Task: estimate the DFT-PBEsol result for MoRe2B4 (Immm).
Answer: density of states within about 0.2 eV of the Fermi level 0.538 states/eV per atom

Task: estimate the DFT-r2SCAN result for AlCu$_2$GaSSe$_3$ (P1, triclinic).
Answer: bulk modulus 75 GPa

Task: estimate the DFT-HSE06 result for AlIn$_3$ScTe$_6$Y (C2, monoclinic) (C2 ordering, 40% unlike pairs).
Answer: calculated band gap 0.00 eV

Task: estimate the HSE12s result for Al$_2$C$_2$Ta (C2/m, monoclinic) (ordered, space group Immm) (remark: doubtful: it includes the strain energy of another functional's geometry).
Answer: energy relative to the C2/c order 34.32 meV/atom

Q: What does vdW-DF-cx give for AlAu$_4$Ga$_3$Te$_8$ (P1, triclinic)?
A: The calculated band gap is 0.94 eV.

Q: What does LDA+SOC give for YbMn2Ge2 (I4/mmm) (-1.6% biaxial strain in the (001) plane) (remark: not the ground state; 4f moments left out)?
A: The magnetic moment is 0.89 μB/atom.

Q: What does TM give for Ru$_4$Si$_6$Y (I$\bar{4}$2m, tetragonal) (ε_[110] = -1.5%, uniaxial)?
A: The density of states within about 0.4 eV of the Fermi level is 0.366 states/eV per atom.

Task: estimate the MACE-MPA-0 (machine-learned potential) result for PdPt$_3$Ta$_6$Zr$_6$ (R3, rhombohedral).
Answer: elastic constant C44 68.87 GPa, Poisson's ratio (Hill average) 0.355, longitudinal speed of sound in a polycrystal 4.396 km/s, transverse speed of sound in a polycrystal 2.086 km/s and elastic Debye temperature 263.6 K

Q: What does DFT-PBEsol give for BCuHgSe$_4$Zn (I$\bar{4}$, tetragonal) (remark: doubtful: the gap is so narrow that the bands may be inverted)?
A: The hole mass (harmonic mean over directions) is 0.183 m_e.

Q: What does PET-OMat-S (machine-learned potential) give for LaAg2Pb2 (I4/mmm)?
A: The volume is 27.2 Å³/atom.

Q: What does r²SCAN+rVV10 give for Br$_4$Cl$_2$Pb$_3$ (P$\bar{3}$m1, trigonal)?
A: The hole mass (harmonic mean over directions) is 2.782 m_e and the median energy of the optical transitions is 5.923 eV.

Q: What does DFT-PBEsol give for BaO$_6$SrZr$_2$ (Imm2, orthorhombic) (ε_[100] = +1%, uniaxial)?
A: The volume is 14.2 Å³/atom.